Computed values

According to optB88-vdW, W$_{4}$Se$_{3}$Te$_{5}$ (Pm, #6) (under biaxial strain of +1.5% in the (001) plane) has a D(E) averaged from about 0.4 eV below to about 0.4 eV above E$_{F}$ of 0.280 states/eV per atom, an energy difference ΔE with respect to the unstrained lattice of 6.191 meV/atom and an average in-plane normal stress (+ tensile, − compressive) of 2.474 GPa.

According to DFT (PBE), CoPtNi$_{2}$Si$_{4}$ (Pm, #6) (under biaxial strain of +1% in the (010) plane) has a D(E) averaged from about 0.4 eV below to about 0.4 eV above E$_{F}$ of 0.300 states/eV per atom, an energy difference ΔE with respect to the unstrained lattice of 1.231 meV/atom and an average in-plane normal stress (+ tensile, − compressive) of 1.679 GPa.

According to r2SCAN meta-GGA, Cu$_{6}$SeTe$_{5}$ (P3m1, #156) (under 1.5 GPa pressure) has a D(E) averaged from about 0.4 eV below to about 0.4 eV above E$_{F}$ of 0.338 states/eV per atom.

At the DFT (PBE) level, Ta$_{2}$NbMoCo$_{8}$ (P3m1, #156) (uniaxial ε_[0001] = +1.6%, ε$_{⊥}$ = 0) shows a D(E) averaged from about 0.4 eV below to about 0.4 eV above E$_{F}$ of 1.509 states/eV per atom, a spin polarisation of the electronic states near the Fermi level of -13.04 %, a highest spin moment of any atom of 1.166 μB, an energy difference ΔE with respect to the unstrained lattice of 3.500 meV/atom and a stress along the uniaxial loading direction (positive for tension) of 5.786 GPa.

According to DFT (PBEsol), Hf$_{6}$TaNbC$_{8}$ (C2/m, #12) (under biaxial strain of -1.5% in the (001) plane) has a D(E) averaged from about 0.4 eV below to about 0.4 eV above E$_{F}$ of 0.223 states/eV per atom, an energy difference ΔE with respect to the unstrained lattice of 10.88 meV/atom and an average in-plane normal stress (+ tensile, − compressive) of -9.356 GPa.

At the DFT-LDA level, Ge3C2S2 (P3) (+3% biaxial strain in the (0001) plane) shows a D(E) averaged from about 0.4 eV below to about 0.4 eV above E$_{F}$ of 0.176 states/eV per atom.

According to DFT (PBE), In$_{2}$B$_{5}$AlN$_{8}$ (P3m1, #156) has a D(E) averaged from about 0.4 eV below to about 0.4 eV above E$_{F}$ of 0.060 states/eV per atom.

At the DFT (PBEsol) level, MoSnO$_{4}$ (Cmmm, #65) shows a D(E) averaged from about 0.4 eV below to about 0.4 eV above E$_{F}$ of 0.437 states/eV per atom and a highest spin moment of any atom of 1.373 μB.

According to DFT (PBE), Li18Sn5Si3 (P3m1) has a D(E) averaged from about 0.4 eV below to about 0.4 eV above E$_{F}$ of 0.221 states/eV per atom.

According to LAK, HfW2TiO8 (Pmmm) (-2.4% biaxial strain in the (010) plane) has a D(E) averaged from about 0.4 eV below to about 0.4 eV above E$_{F}$ of 0.539 states/eV per atom.

At the revTPSS level, VTa$_{5}$C$_{6}$ (P$\bar{3}$m1, #164) shows a D(E) averaged from about 0.4 eV below to about 0.4 eV above E$_{F}$ of 0.355 states/eV per atom.

At the WC level, TaNb$_{2}$C$_{3}$ (Cm, #8) shows a D(E) averaged from about 0.4 eV below to about 0.4 eV above E$_{F}$ of 0.442 states/eV per atom.

According to optB86b-vdW, skutterudite-type NiSb$_{3}$ has a D(E) averaged from about 0.4 eV below to about 0.4 eV above E$_{F}$ of 0.526 states/eV per atom.

According to DFT-LDA, HfMn$_{2}$ (P6$_{3}$/mmc, #194) (under biaxial strain of +2% in the (11$\bar{2}$0) plane) has a D(E) averaged from about 0.4 eV below to about 0.4 eV above E$_{F}$ of 1.264 states/eV per atom, an energy difference ΔE with respect to the unstrained lattice of 7.701 meV/atom and an average in-plane normal stress (+ tensile, − compressive) of 4.596 GPa.

According to r2SCAN meta-GGA, Ti$_{6}$CN$_{5}$ (C2/m, #12) (biaxially strained by +2.25% in the (100) plane, cell otherwise fixed) has a D(E) averaged from about 0.4 eV below to about 0.4 eV above E$_{F}$ of 0.368 states/eV per atom, an energy difference ΔE with respect to the unstrained lattice of 19.50 meV/atom and an average in-plane normal stress (+ tensile, − compressive) of 14.18 GPa.

According to DFT-LDA, Ru2CoNiSi8 (P2/m) has a D(E) averaged from about 0.4 eV below to about 0.4 eV above E$_{F}$ of 0.371 states/eV per atom.